Formula & System & Theory & Remark & Bader atomic charge of Sc [e] & Total ligand charge from Bader analysis [e] & Outward displacement of the Sc atom [angstrom] & Shortest Sc-surface bond distance, d_min [angstrom] & Number of remaining Sc–surface bonds \\
\hline
ScF3(100) at its sixfold site & top Sc atom (originally bonded to 6 F) carrying 2 NMe2 (the surface has 2 F fewer), 1.62 nm² cell & r2SCAN+rVV10 & a state may be metastable & 2.19 & -1.19 & -0.25 & 2.05 & 4 \\